Computed values

We ran DFT-r2SCAN on VSc$_2$N$_3$ in C2/m and found that its incompressibility is 224 GPa.

We ran DFT-r2SCAN on InCrO3 in R3c and found that its incompressibility is 196 GPa.